Calculated properties

one-shot HSE06 on r²SCAN+rVV10 orbitals and geometries run on a free-standing (001) film of 6 cation layers cut from monoclinic (P21/c) ZrO2, with 2 NH3 taken up on each face per 27 Å² cell (remark: not checked against measurements) finished: surface energy per unit area (mean of both faces, relative to the crystal and free NH3 at 0 K) = 0.49 J/m^2, energy with respect to the bulk monoclinic (P21/c) phase and isolated NH₃ at 0 K = 137.4 meV per cation, adsorption energy per NH₃ relative to the bare film (negative if favorable) = -0.824 eV
one-shot HSE06 on r²SCAN+rVV10 orbitals and geometries run on unsupported (111) nanosheet comprising 5 cationic layers of m-HfO₂ (P21/c), 4 × (O → 2 F) per face per cell, cell area 49 Å² (remark: not checked against measurements) finished: surface energy per unit area (mean of both faces, relative to the crystal and free HF and H2O at 0 K) = -0.67 J/m^2, energy with respect to the bulk monoclinic (P21/c) phase and isolated HF and H₂O molecules at 0 K = -203.7 meV per cation, E(products) − E(reactants) per O replaced by 2 F when the clean slab reacts with HF and liberates H₂O = -1.533 eV, ΔIP vs. bare film (bulk VBM reference, mean of both surfaces) = 2.60 eV
LDA on r²SCAN+rVV10 geometries run on a free-standing (001) film of 6 cation layers cut from monoclinic (P21/c) Hf0.5Zr0.5O2, Hf and Zr in alternate planes, with 2 × (O added as a peroxide) on each face per 27 Å² cell (remark: not checked against measurements) finished: surface energy per unit area (mean of both faces, relative to the crystal and free O2 at 0 K) = 1.75 J/m^2, energy with respect to the bulk monoclinic (P21/c) phase and isolated O₂ at 0 K = 484.6 meV per cation, energy of the parent bulk crystal relative to the bulk monoclinic (P21/c) phase = 0.3 meV per cation, adsorption energy per O atom as peroxide, relative to the bare film and O₂ (negative if favorable) = -0.129 eV, magnitude of the vacuum potential step across the slab = 0.03 eV
RPBE on rescaled PBEsol geometries run on MoSi2, (310) surface, C11b structure, unreconstructed, vicinal to (110) (remark: not checked against measurements) finished: surface energy per unit area = 2.28 J/m^2